Computed values

Calculations on C18H12ClCu2N4O2 (space group Ama2) with r²SCAN+rVV10 yield a mh* along a of 6.7 m_0, a mh* (∥ c) of 18 m_0 and a hole effective mass along the b axis of 24 m_0.
Calculations on C15H13F2NO4 (space group P-1) with r²SCAN+rVV10 yield a hole effective mass along the b axis of 2.5 m_0.
With r²SCAN, we obtain for Sr3SF3 (space group R-3) a hole effective mass in the ab plane of 3.6 m_0 and a mh* (∥ c) of 6.5 m_0.
With r²SCAN+rVV10, we obtain for Cs2Li2SnBr6 (space group C2/m) a hole effective mass at 4 degrees from the crystallographic c direction of 1.0 m_0, a hole effective mass along the b axis of 1.2 m_0 and an effective mass of holes at 4° to the bc-plane normal of 9.3 m_0.
With r²SCAN, we obtain for KHg2PdF8 (space group P-1) an effective mass of holes in a direction inclined at 19° to [110] of 45 m_0.
Calculations on Sr3Pm2PuN6 (strontium promethium plutonium nitride) (space group C2/m) with r²SCAN yield an effective mass of holes in a direction inclined at 11° to [10−1] of 0.55 m_0, an effective mass of holes in a direction inclined at 12° to [101] of 1.3 m_0 and a hole effective mass along the b axis of 1.5 m_0.
With r²SCAN, we obtain for LiCe2GaS5 (space group Cmc21) a mh* along a of 18 m_0.
With r²SCAN, we obtain for K2GeS6O21 (space group P-3) a hole effective mass in the ab plane of 11 m_0.
With r²SCAN, we obtain for Sr2Cu2NpS5 (strontium copper neptunium sulfide) (space group C2/m) a hole effective mass along the b axis of 0.53 m_0, an effective mass of holes at 3° to the a-axis of 2.9 m_0 and an effective hole mass along a direction tilted 3° from the normal to the a–b plane of 4.9 m_0.
With r²SCAN+rVV10, we obtain for C11H8Br2 (space group P21) a hole effective mass along the b axis of 2.9 m_0, an effective hole mass along a direction tilted 16° from the normal to the a–b plane of 8.0 m_0 and an effective mass of holes at 16° to the a-axis of 8.3 m_0.
Calculations on CdHfSiO5 (space group C2/c) with r²SCAN yield an effective mass of holes at 16° to the bc-plane normal of 1.8 m_0, a hole effective mass along the b axis of 5.0 m_0 and a hole effective mass at 16 degrees from the crystallographic c direction of 6.6 m_0.
Calculations on Na5CaBr7 (sodium calcium bromide) (space group Cmcm) with r²SCAN+rVV10 yield a mh* (∥ c) of 1.7 m_0, a hole effective mass along the b axis of 3.0 m_0 and a mh* along a of 3.6 m_0.
With r²SCAN, we obtain for Na2P2S6 (space group P21/m) an effective mass of holes at 5° to the bc-plane normal of 2.1 m_0, a hole effective mass along the b axis of 3.2 m_0 and a hole effective mass at 5 degrees from the crystallographic c direction of 3.8 m_0.
With r²SCAN+rVV10, we obtain for C15H13NO3 (space group P-1) an effective mass of holes in a direction inclined at 15° to [11−1] of 1.8 m_0, an effective mass of holes in a direction inclined at 6° to [111] of 8.7 m_0 and an effective mass of holes in a direction inclined at 5° to [1−10] of 19 m_0.
Calculations on CsHoCoSe3 (cesium holmium cobalt selenide) (space group Cmcm) with r²SCAN+rVV10 yield a mh* (∥ c) of 0.52 m_0, a mh* along a of 0.79 m_0 and a hole effective mass along the b axis of 47 m_0.
Calculations on Cs2KBr3 (cesium potassium bromide) (space group P-3m1) with r²SCAN+rVV10 yield a hole effective mass in the ab plane of 5.2 m_0 and a mh* (∥ c) of 5.2 m_0.
With r²SCAN+rVV10, we obtain for C16H22O14P4Pr2 (space group P-1) a hole effective mass at 2° from the b axis of 1.4 m_0, an effective hole mass along a direction tilted 9° from the normal to the a–b plane of 19 m_0 and an effective mass of holes at 2° to the bc-plane normal of 45 m_0.
Calculations on C7H5Cl2NO (space group Cc) with r²SCAN+rVV10 yield a hole effective mass along the b axis of 4.1 m_0, a hole effective mass at 4 degrees from the crystallographic c direction of 6.2 m_0 and an effective mass of holes at 4° to the bc-plane normal of 16 m_0.
With r²SCAN+rVV10, we obtain for SiCCl3F3 (space group C2/m) an effective mass of holes at 2° to the bc-plane normal of 3.2 m_0, a hole effective mass at 2 degrees from the crystallographic c direction of 4.6 m_0 and a hole effective mass along the b axis of 9.2 m_0.
Calculations on CsMgSbCl6 (space group P312) with r²SCAN+rVV10 yield a hole effective mass in the ab plane of 24 m_0 and a mh* (∥ c) of 38 m_0.
With r²SCAN+rVV10, we obtain for C17H13N3OS (space group P21/m) a hole effective mass at 2 degrees from the crystallographic c direction of 0.71 m_0, a hole effective mass along the b axis of 1.8 m_0 and an effective mass of holes at 2° to the bc-plane normal of 26 m_0.
Calculations on Na2LiNpBr6 (space group R3) with r²SCAN+rVV10 yield a hole effective mass in the ab plane of 50 m_0 and a mh* (∥ c) of 9.7 m_0.
With r²SCAN, we obtain for K2H2Se (space group C2/c) a hole effective mass perpendicular to the bc plane of 7.5 m_0, a hole effective mass along the b axis of 7.7 m_0 and a mh* (∥ c) of 12 m_0.
With r²SCAN+rVV10, we obtain for Cs3Y2NpTe6 (cesium yttrium neptunium telluride) (space group C2/m) a hole effective mass along the b axis of 1.3 m_0, a mh* along a of 1.6 m_0 and an effective mass of holes along c* of 11 m_0.
Calculations on C11H13N3O9Zn (space group P-1) with r²SCAN+rVV10 yield an effective mass of holes at 13° to the ac-plane normal of 39 m_0.
With r²SCAN+rVV10, we obtain for HgCd4Se5 (space group R3m) a hole effective mass in the ab plane of 0.64 m_0 and a mh* (∥ c) of 13 m_0.
Calculations on CsYSnTe3 (space group P21/m) with r²SCAN+rVV10 yield a hole effective mass along the b axis of 0.74 m_0, an effective mass of holes in a direction inclined at 2° to [101] of 0.87 m_0 and an effective mass of holes in a direction inclined at 11° to [10−1] of 21 m_0.
Calculations on ordered Hg0.5Cd0.5Se (space group Cm) with r²SCAN+rVV10 yield a hole effective mass along the b axis of 0.60 m_0, an effective hole mass along a direction tilted 10° from the normal to the a–b plane of 0.72 m_0 and an effective mass of holes at 10° to the a-axis of 0.83 m_0.
Calculations on calcium triflate (space group R-3) with r²SCAN+rVV10 yield a hole effective mass in the ab plane of 6.2 m_0.
With r²SCAN+U, we obtain for farringtonite-type MgCo2(PO4)2 an effective mass of holes at 22° to the bc-plane normal of 23 m_0 and a hole effective mass along the b axis of 25 m_0.
Calculations on potassium perruthenate (space group I41/a) with r²SCAN yield a hole effective mass in the ab plane of 16 m_0.
Calculations on RbK2AmV2O8 (space group P-3m1) with r²SCAN yield a hole effective mass in the ab plane of 4.4 m_0.